Calculated properties

Calculations on C1 Ca2 F2 N2 (P3̄m1, #164) (for T = 300 K) with r2SCAN yield a third- to second-order force ratio F_3/F_2 in percent at classical thermal displacements of 17, a percent 4-phonon contribution to τ⁻¹ of heat-carrying phonons of 24 and a wave-like tunneling share of κ_L in percent of 5.